Hf2TiRh3 [P4/mmm, tetragonal], (110)-oriented surface, film 8.7 angstroms in thickness by r²SCAN → mean density of states in a window of roughly ±0.2 eV centred on EF 0.645 states/eV per atom
ZrSnSe4 [P21/m], sheet, 1 layer by rVV10 → heat of formation -0.7 eV/atom
2H-YCuO2, germanium dopant on a copper site (GeCu), 1 of 8 replaced by vdW-DF → total spin moment per cell 0.998 μB, maximum atom-resolved spin moment 0.253 μB
Ni3AuZn2 [P4/mmm], (110) surface, 7.9 Å film by r²SCAN → surface formation energy 1.6 J/m^2
ScAl4N5 [Cm], neutral H interstitial, 50-atom cell, from the pure elements by TPSS (remark: doubtful: it includes the strain energy of another functional's geometry) → defect formation enthalpy ΔHf 2.2 eV
Ag2CuAl2 [R3m, rhombohedral], palladium dopant on a copper site (PdCu), 1 of 7 replaced by r²SCAN → unit cell dimension a 2.867 Å, cell length c 32.92 Å, average nearest-neighbor distance at the 12-coordinate dopant site 2.775 Å, relative variation of the volume per atom 0.566 %
NbMoS2Se2 [C2/m], sheet, 1 layer by vdW-DF-cx → mean density of states in a window of roughly ±0.2 eV centred on EF 0.574 states/eV per atom
aluminum arsenate [Cmmm, orthorhombic], (100)-oriented surface, film 15.0 angstroms in thickness by r²SCAN → average nearest-neighbour interatomic distance 1.802 Å, z_max − z_min of the slab's atomic positions 14.43 Å, minimum nearest-neighbour distance 1.721 Å
kesterite Cu2ZnSnSe4 [I-4] by HSE06 (remark: doubtful) → theoretical largest energy gap near the Fermi level 0.824 eV [expt.: band gap 1.05 eV (kesterite, direct, at zone centre, diffuse reflectance and transmission)]
SrPb2Te3 [P-3m1], (11-20) surface, 4.6 Å film by HSE06 → theoretical energy gap 2.6 eV
Sr3Ag2In9 [C2/m, monoclinic], neutral interstitial hydrogen (H_i), calculated in a cell of 28 atoms by r²SCAN → displacement d_max of the most displaced host atom 0.288 Å
Zr2TiPd2Ni2As4 [Pm, monoclinic] by HSE06 → theoretical energy gap 0.0 eV